With DFT-r2SCAN, we obtain for NaCuC₂O₆ [R3̄] an enthalpy of formation of -1.4 eV atom⁻¹.